Calculated properties

With PBEsol+DMFT, we obtain for the chromium iron gold nitride CrFe2AuN (space group P4/mmm, No. 123) a largest lasting moment of a d shell in the paramagnet of 2.060 μB, a largest instantaneous moment of a d shell of 2.808 μB and a mass enhancement of the quasiparticles of 4.262.